Calculated properties

When a Si atom (bonded to 3 O and C) of intact adsorbed (3-aminopropyl)triethoxysilane on bare Mo(110) (coverage 0.65 per nm²) is calculated with RPBE ΔSCF on r²SCAN+rVV10 geometries (remark: not checked against measurements), the core-level Si 2p3/2 binding-energy shift (relative to Si bonded to 3 O and C in gaseous APTES, after adding the adsorbate-free surface's work function) is 0.28 eV.
We ran PBEsol on the band of the Si-O stretch of O bonded to Hf and Si (mixed with the Hf-O stretch of O bonded to Hf and Si; one mode per cell) at the reacting site before the step O-HfI3* + H2S → O-HfI2(SH)* + HI (earlier: HfI4 binds at O-H and loses I as HI) on hydroxylated α-cristobalite SiO2(101) (single silanols, 4.9 OH/nm²) (1.6 nm² supercell) (remark: such values missed their lab check in r2SCAN+rVV10) and found that its harmonic wavenumber is 995 cm-1.
When the reaction RuH2(PF3)4* → RuH(PF3)4* + H* on Al/Ru-terminated RuAl(110) is calculated with harmonic transition-state theory on rev-vdW-DF2 (remark: this method missed its lab check on barriers; an earlier saddle may be higher; further bonds break past the saddle), the log10 of the backward rate constant in s⁻¹ (300 °C, per site at unit coverages) is -3.3 and the log10 of the reaction probability per collision from the gas (300 °C) is 0.0.
We ran r2SCAN on the Ir_Cu-C_i pair in cubic copper in Fm-3m (supercell, N_sites = 108) (remark: not checked against measurements; only an order of magnitude, with no vibrational entropy) and found that its log10 of the equilibrium pairing constant (the pairs' concentration over the product of the lone atoms', all per host atom, in dilute solution at 100 °C) is 7.5 and its log10 of the equilibrium pairing constant (the pairs' concentration over the product of the lone atoms', all per host atom, in dilute solution at 400 °C) is 4.5.
We ran r²SCAN+rVV10 on one NH3 molecule in x = 1.75 composition of a-SiOₓ modeled by Si40O70 (at one cell's bottleneck, in a ring of 7 Si and 7 O atoms, centred 1.78 Å from the nearest atom of the undisturbed glass, closest contact N to Si 1.93 Å, at the transition state) (remark: the glass is a bond-switching model) and found that its harmonic wavenumber of the guest with the glass held still (7th highest mode) is 820 cm-1, its harmonic wavenumber of the guest with the glass held still (8th highest mode) is 740 cm-1, its harmonic wavenumber of the guest with the glass held still (9th highest mode) is 500 cm-1, its harmonic wavenumber of the guest with the glass held still (10th highest mode) is 320 cm-1 and its harmonic wavenumber of the guest with the glass held still (11th highest mode) is 200 cm-1.
We ran r2SCAN on an O atom (bonded to 1 In, 1 Ga and 1 Zn; 2.56 Å from the defect) at interstitial H (charge -1; as H on metal; nearest metals Ga at 1.6 Å, Ga at 2.0 Å, Ga at 2.9 Å, In at 3.0 Å and Zn at 3.3 Å) in amorphous In-Ga-Zn oxide (In:Ga:Zn = 1:3:6) (remark: such values missed their lab check; a learned potential made the glass; usually not the lowest form at this charge) and found that its quadrupole coupling C_Q of ¹⁷O is 5.13 MHz and its field-gradient asymmetry η is 0.42.
When a N substitutional on O complexed with a N substitutional on O in c-indium(III) oxide (charge +2, spin 1, about C2 symmetry, nucleus: O with 4 In at 2.13 to 2.25 Å, 3.5 Å from the atom with the most spin, mean of 2 alike) is calculated with HSE06, the principal ¹⁷O hyperfine value (smallest in size) is -1.42 MHz, the principal ¹⁷O hyperfine value (middle in size) is -1.42 MHz, the principal ¹⁷O hyperfine value (largest in size) is -4.30 MHz and the core-polarization part of the isotropic ¹⁷O hyperfine coupling is 0.68 MHz.
We ran r2SCAN on chromium impurity atoms dissolved in cubic purple gold in Fm-3m (chemical potentials bounded by the elemental phases or spontaneous vacancy formation, competing compounds not considered) (remark: this method missed its lab check) and found that its equilibrium activation energy of diffusion by Al vacancies, from its most stable site (Au-rich) is 2.25 eV and its equilibrium activation energy of diffusion by Al vacancies, from its most stable site (Al-rich) is 2.97 eV.
When a Zn atom (neighbours O at 1.95, 1.97, 1.98 and 2.00 Å; nearest metal Ga at 3.16 Å) in amorphous gallium-zinc oxide (5:1 Ga:Zn) (quenched structure 8, no defects) is calculated with r2SCAN (remark: not checked against measurements; a learned potential made the glass), the initial-state Zn 1s binding-energy shift (relative to its element's mean in the defect-free film) is -0.09 eV.
We ran r²SCAN+rVV10 on the band of the W-F stretch of F bonded to Ru and W (the higher in wavenumber of 2 such; one mode per cell) at the reacting site before the step WF5* → WF4* + F* (earlier: WF6 dissociates at its bond to F) on pristine Ru(0001) slab (1.0 nm² supercell) (remark: not checked against measurements) and found that its infrared intensity (per cell, field normal to the surface) is 0.1 km/mol.
We ran DD-PBE0 on HSE06 geometries on Ca on Hf's site next to Zr on Hf's site in monoclinic HfO2 in P21/c (charge -1, spin 1/2, about C1 symmetry, nucleus: Hf with 7 O at 2.03 to 2.34 Å, 2.04 Å from the atom with the most spin) (remark: this charge is never the stable one) and found that its net spin on the atom (in its Voronoi cell) is -0.015 electrons.
We ran r²SCAN+rVV10 on r²SCAN geometries on the recoil ejection of O from the surface of fluorinated monoclinic ZrO2(-111), with 18.0 F per nm² (kick 50° from the outward normal at a random open azimuth to the O atom, which has 3 O-Zr bonds to the surface and lies 1.89 Å below the highest atom, 1.33 nm² cell at 0 K) (remark: not checked against measurements) and found that its frozen-atom removal energy (to take neutral O far away with every atom frozen) is 9.62 eV.
When thermal ALD of NiSi on Ni/Si-terminated NiSi(010) (axes b < a < c) from Ni(Me-amd)2, then SiH3Cl (doses: 10 Pa for 2 s then 100 Pa for 10 s, with 5 s purges, Me-amd: N,N'-dimethylacetamidinate) is calculated with a mean-field microkinetic model on rev-vdW-DF2 (worse than guessing on published processes) (remark: this model missed its lab check; growth from the precursor alone may be false; the precursor already loosens a ligand as it lands; the model has no sink for the precursor's carbon, so any that stays limits growth; some by-products' volatility is assumed; saturation is unsure, as dense layers rebuild the surface; by-products leave only because the model's crowding weakens their binding; self-limited growth, off the film's composition, with solid Si3N4 favoured; the amount may depend on the film's assumed reach), the net Ni growth per cycle (200 °C) is 29 atoms/nm² and the net Si growth per cycle (200 °C) is 58 atoms/nm².
We ran RPBE on r²SCAN geometries on Fe_i migration in orthorhombic titanium monosilicide in Pnma (b < c < a) (remark: not checked against measurements) and found that its migration barrier (along [010]) is 1.56 eV, its migration barrier (in all three dimensions) is 1.98 eV and its solution energy at the highest saddle (against bulk Fe) is 3.61 eV.
When F in place of one Al atom 5.7 Å below the Al-terminated NiAl(100) surface (F relaxes off the site) is calculated with rev-vdW-DF2, the height of F above the clean surface's top atoms is -5.67 Å, the displacement of F from the lattice site is 1.07 Å, the distance from F to the nearest Al is 1.83 Å, the distance from F to the nearest Ni is 2.27 Å, the Bader charge of F is -0.87 e and the largest displacement of a host atom is 0.29 Å.
When SiH3SiH2 on the Si-terminated IrSi(011) surface (axes b < a < c) with a precoverage of 5.1 F per nm² (1.57 nm² surface supercell) is calculated with RPBE//rev-vdW-DF2 (remark: the same calculation in rev-vdW-DF2 missed its lab check on clean surfaces; a bond is so stretched that an adsorbate may be little more than its pieces; an adsorbate has partly split), the change in adsorption energy from the clean surface (positive if weaker) is 0.45 eV.
We ran r²SCAN on HSE06 geometries on a Ti substitutional on Al complexed with an Y substitutional on Al in aluminum nitride (charge -1, spin 1, about Cs symmetry, nucleus: Y with 5 N at 2.12 to 2.80 Å, part of the defect, 3.11 Å from the atom with the most spin) (remark: hardly checked against measurements for such a metal; the isotropic part lacks core polarization) and found that its isotropic ⁸⁹Y hyperfine coupling a is 2.32 MHz and its axial ⁸⁹Y hyperfine coupling b (A∥ = a + 2b) is -0.44 MHz.
We ran r²SCAN + one-dimensional multiphonon theory with HSE06 coupling on Zn on B's site in BN in F-43m (net spin 2 μB at charge +1 and 1 μB at charge 0) (remark: one charge would lose its carrier to a band; the carrier changes its orbital on the way; depends on the cell's size; such values missed their lab check badly, and real capture can be far faster) and found that its direct multiphonon capture cross-section at 300 K (hole capture at charge 0) is 1.4e-15 cm².
We ran PBEsol on the band of the Al-O stretch of O bonded to Al, In and Zn (mixed with the Zn-O stretch of O bonded to Al, In and Zn; the higher in wavenumber of 2 such; one mode per cell) at the reacting site after the step O-H* + O-AlCl2* → (O)2AlCl* + HCl (earlier: AlCl3 monomer binds at O-H and loses Cl as HCl) on OH-terminated amorphous InGaZnO4 (6.9 OH nm⁻²) (1.2 nm² supercell) (remark: such values missed their lab check in r2SCAN+rVV10; one small patch, and a learned potential made the glass; other bonds also changed, which the equation doesn't show; the product may have lower forms) and found that its harmonic wavenumber is 642 cm-1.
When the third transition state of the Si-O cleavage reaction in the aqueous etching of SiO2 by HF (modeled with the Si(OH)3-OSi(OH)3 cluster) (1 further explicit water, etchant at 1 mol/L, associative path; at this point: 2 H transfers) is calculated with ωB97M-V/SMD//B3LYP-D4, the Si-O Wiberg bond order (bond to the leaving group) is 0.52, the intrinsic atomic orbital charge on the central Si is 1.92 e and the intrinsic atomic orbital charge on the leaving O is -1.04 e.
We ran HSE06 on a Ca substitutional on Al complexed with a N substitutional on O in sapphire (aluminum oxide) (charge -1, spin 1/2, about C1 symmetry, nucleus: O with 3 Al at 1.81 to 1.93 Å and 1 Ca at 2.29 Å, 2.72 Å from the atom with the most spin) and found that its net p spin on the atom (in its PAW sphere) is 0.009 electrons.
We ran r²SCAN + T-matrix and Boltzmann transport on a Si substitutional on Te in zinc telluride (charge state -2, free-carrier scattering neglected, defect concentration 1 × 10²⁰ cm⁻³) (remark: this method missed its lab check on dopants that give free carriers; the defect's scattering is probably a little low; the change in the bonds probably reaches beyond the atoms calculated) and found that its mean phonon-defect scattering rate from the force-constant change alone (0.5 THz) is 0.020 ns⁻¹, its mean phonon-defect scattering rate from the force-constant change alone (1 THz) is 1.1 ns⁻¹, its mean phonon-defect scattering rate from the force-constant change alone (1.5 THz) is 34 ns⁻¹ and its mean phonon-defect scattering rate from the force-constant change alone (2 THz) is 24 ns⁻¹.
We ran r²SCAN+rVV10 on the reaction N(surface) + 3/2 F2(g) → 3 F(surface) + 1/2 N2(g) on (10-10) surface of GaN, capped with one F per top-layer Ga and one H per top-layer N, after removal of 4.1 N per nm² with 3 F put in place of each (surface unit cell of 0.99 nm²) (remark: not checked against measurements) and found that its mean reaction energy (from zero up to this coverage) is -9.22 eV.
When an In atom (neighbours O at 2.11, 2.16, 2.17, 2.17, 2.27 and 2.36 Å; nearest metal In at 3.02 Å; 4.2 Å from the defect) at an O vacancy holding one H (charge 0; as H on metal; the missing O was bonded to 1 In and 2 Ga; nearest metals Ga at 1.7 Å, In at 2.2 Å, Ga at 2.4 Å, Ga at 3.4 Å and Ga at 3.8 Å) in amorphous mixed oxide of indium, gallium and zinc in the atomic proportions 2:3:1 is calculated with LAK on r²SCAN geometries (remark: not checked against measurements; a learned potential made the glass; the isotropic part lacks core polarization; this form is never the stable one in HSE06), the isotropic ¹¹⁵In hyperfine coupling is 75.3 MHz, the principal ¹¹⁵In hyperfine value (smallest in size) is 72.6 MHz, the principal ¹¹⁵In hyperfine value (middle in size) is 72.8 MHz and the principal ¹¹⁵In hyperfine value (largest in size) is 80.7 MHz.
When the Au(001)/w-Al0.67Sc0.33N(0001)/Au(001) capacitor in short circuit (8 cation layers thick, ordered alloy with minority cations in zigzag chains, fcc Au strained to match the film, abrupt interfaces, single domain) is calculated with LDA on r²SCAN+rVV10 geometries (remark: the same calculation in r2SCAN+rVV10 missed its lab check; includes any change in the interface's bonding), the change in the electron barrier on polarization switching (pointing away from the electrode minus toward it) is 0.57 eV.
When the band of the Ir-C stretch of CH2 bonded to C and Ir (one mode per cell) at the reacting site after the step Ru(EtCp)2 → C14H17Ru* + H* (Ru(EtCp)2 dissociates at a C-H bond of an ethyl's CH3) on Ir(111), with a quarter layer of O in fcc hollows (2×2) (1.0 nm² cell) is calculated with PBEsol (remark: the product may have lower forms), the mean length of the stretching bonds is 2.109 Å.
When one added atom of aluminum in orthorhombic titanium disilicide in Cmcm (in a Si site, the original Si pushed off it) is calculated with r2SCAN, the magnetic moment of Al is 0 μB, the relaxation volume is 22.3 Å³, the shortest Al-Si distance is 2.37 Å and the shortest Al-Ti distance is 2.55 Å.
We ran PBEsol (partly with r²SCAN force constants) + T-matrix and Boltzmann transport on a Cu interstitial in cubic carbon in Fd-3m (uncharged, spin moment 1 μB per defect, 1e20 defects per cm³, 300 K, single-mode relaxation time approximation) (remark: the same calculation in r2SCAN missed its lab check; leaves out scattering by the defect's spin or reorientation; rough, as its electronic state depends on the k-points; the force constants are rough) and found that its phonon frequency (below which 50% of the heat is carried) is 12 THz and its phonon mean free path (below which 50% of the heat is carried) is 80 nm.
We ran HSE06 on a vanadium substitutional on Si complexed with a H interstitial in 4H-silicon carbide (4H polytype, charge +1, spin 1/2, on the quasi-cubic site of Si, about C1 symmetry, nucleus: Si with 4 C at 1.85 to 1.95 Å and 1 V at 2.62 Å, 2.62 Å from the atom with the most spin) and found that its net spin on the atom (in its Voronoi cell) is 0.015 electrons, its net s spin on the atom (in its PAW sphere) is 0.003 electrons, its net p spin on the atom (in its PAW sphere) is -0.001 electrons and its net d spin on the atom (in its PAW sphere) is 0.008 electrons.
When a N interstitial in trigonal Al3Ni2 in P-3m1 (another low-energy site, N next to 4 Al, host Ni displaced off lattice sites, 1.32 Å from the nearest ideal Ni site) is calculated with PBEsol on rescaled r²SCAN geometries (remark: not checked against measurements; the lowest interstitial has a host atom off its site, which may take a high barrier to reach), the relative energy (above r2SCAN's most stable site, which has N next to 4 Al, host Ni displaced off the lattice sites; without zero-point energy) is 0.01 eV.
We ran HSE06 ΔSCF on r²SCAN geometries on a Sc substitutional on Hf complexed with a Si substitutional on Hf in ordered Hf0.5Zr0.5O2 in Pc (polar orthorhombic phase, Hf and Zr in alternate (001) planes, charge -1, atom: Si with 4 O at 1.65 to 1.69 Å, part of the defect) (remark: such values missed their lab check; the frozen core may make Si's shifts 10 to 20% too large) and found that its core-level Si 2p binding-energy shift (relative to Si on Hf's site at charge 0) is -0.25 eV.
We ran rev-vdW-DF2 on the reaction Si3H8* → SiH3SiH2* + SiH3* on Si-terminated tetragonal WSi2(112) precovered with 9.6 CO per nm² (1.24 nm² cell) (remark: this method missed its lab check on clean surfaces' barriers; the surface itself rearranges; the layer rearranges into a lower form than its reference; the layer has a lower arrangement that the search missed; counts from the reactant's rearranged layer; the search may have missed a lower arrangement of the layer; may include a further rebuilding of the surface; the layer is metastable; a lower path may have been missed; no saddle, and the path may rise further) and found that its energy of the proposed path's top above the adsorbed reactant is 2.77 eV.